MgCu₂SiSTe₃ (Cm) by MACE-MPA-0 (machine-learned potential) → lowest optical phonon at the zone centre (negative if imaginary) 53.84 cm⁻¹
InGaAlN3 (P3m1) by PET-OMAD-S (machine-learned potential) → lowest optical phonon at the zone centre (negative if imaginary) 88.59 cm⁻¹
K₂CaTiS₄ (P2/m) by DFT-HSE06 → lowest optical phonon at the zone centre (negative if imaginary) -127.0 cm⁻¹
BaRuAs (P4/nmm), at the lattice parameters of BaRuP by DFT-PBEsol → lowest optical phonon at the zone centre (negative if imaginary) 65.47 cm⁻¹
RbZn₄P₃ (R3̄m) by PET-OMat-S+D3(BJ) (machine-learned potential) → lowest optical phonon at the zone centre (negative if imaginary) 45.15 cm⁻¹
RhGaS (Pmn2₁), [010] axis strained uniaxially by +1% by DFT-PBEsol → lowest optical phonon at the zone centre (negative if imaginary) 83.22 cm⁻¹
strontium telluride (SrTe) (P6₃/mmc) by DFT-r2SCAN → lowest optical phonon at the zone centre (negative if imaginary) 79.71 cm⁻¹, mean lattice thermal conductivity at 300 K 4.877 W/(m K), lattice thermal conductivity across the c axis at 300 K 4.485 W/(m K), lattice thermal conductivity along the c axis at 300 K 5.660 W/(m K), mean lattice thermal conductivity at 300 K with a single isotope of each element 5.003 W/(m K)
MgZn2O3 (Pmm2) by DFT-r2SCAN → lowest optical phonon at the zone centre (negative if imaginary) 71.19 cm⁻¹, mean lattice thermal conductivity at 300 K 28.56 W/(m K), mean lattice thermal conductivity at 300 K with a single isotope of each element 30.73 W/(m K)
Sn₃S₂Se (Immm) by DFT-r2SCAN → lowest optical phonon at the zone centre (negative if imaginary) -92.07 cm⁻¹
CaMgPb (P4/nmm), at 2 GPa by DFT-PBEsol → lowest optical phonon at the zone centre (negative if imaginary) 56.54 cm⁻¹
Ge5S2Se3 (I4/mmm) by PET-MAD-S 1.6 (machine-learned potential) → lowest optical phonon at the zone centre (negative if imaginary) -142.7 cm⁻¹
chloromagnesite (magnesium dichloride), +3.6% [11̄00]/[112̄0] shear strain by SevenNet-l3i5+D3(BJ) (machine-learned potential) → lowest optical phonon at the zone centre (negative if imaginary) 150.2 cm⁻¹
cubic calcium metasilicate perovskite by DFT (LDA) → lowest optical phonon at the zone centre (negative if imaginary) 226.8 cm⁻¹, mean electronic relative permittivity 3.808, long-wavelength refractive index (mean over directions) 1.951, birefringence (extraordinary less ordinary index) 0.000 [lab value: CaSiO3 (amorphous): refractive index 1.628 (at 589 nm); CaSiO3 (wollastonite, P-1): size of the birefringence 0.014 (at 589 nm, gamma minus alpha)]
AuMnO₂ (C2/m), at the lattice parameters of AgMnO₂ by DFT-r2SCAN → lowest optical phonon at the zone centre (negative if imaginary) 99.55 cm⁻¹
FeTe (P63/mmc), on the lattice of PdTe by CHGNet 0.3.0 (machine-learned potential) → lowest optical phonon at the zone centre (negative if imaginary) -104.8 cm⁻¹
ordered Pd₃AuMg₁.₅Cd₀.₅ (I4mm), at the lattice parameters of Pd₆Au₂Zn₃Cd by DFT-PBEsol → lowest optical phonon at the zone centre (negative if imaginary) 83.43 cm⁻¹
La₃CoSn (Pm3̄m), +1.6% (111) biaxial strain, out-of-plane dimension fixed by DFT-PBEsol → lowest optical phonon at the zone centre (negative if imaginary) 58.38 cm⁻¹
dicalcium cuprate (Ca₂CuO₃) (Immm), [100] axis strained uniaxially by -2% by DFT-HSE06 → lowest optical phonon at the zone centre (negative if imaginary) 160.9 cm⁻¹
Ti₃Ge (Pm3̄m) by DFT-PBEsol → lowest optical phonon at the zone centre (negative if imaginary) 204.0 cm⁻¹
ordered Hf₀.₅Zr₀.₅VSi (I4mm), at the lattice parameters of HfZrNb₂Si₂ by DFT-r2SCAN → lowest optical phonon at the zone centre (negative if imaginary) 114.5 cm⁻¹
AlB₃N₄ (P4̄3m), P = 16 GPa by DFT-r2SCAN → lowest optical phonon at the zone centre (negative if imaginary) 477.6 cm⁻¹, mean lattice thermal conductivity at 300 K 199.4 W/(m K), mean lattice thermal conductivity at 300 K with a single isotope of each element 212.5 W/(m K)
GaAl₂NP₂ (P3m1), biaxially strained by -1% in the (0001) plane by DFT-PBEsol → lowest optical phonon at the zone centre (negative if imaginary) 79.09 cm⁻¹
MgLaSn (I4/mmm) by DFT-PBEsol → lowest optical phonon at the zone centre (negative if imaginary) 62.16 cm⁻¹
HfCuSn (P6₃mc), [11̄00] axis strained uniaxially by +2% by DFT-r2SCAN → lowest optical phonon at the zone centre (negative if imaginary) 92.60 cm⁻¹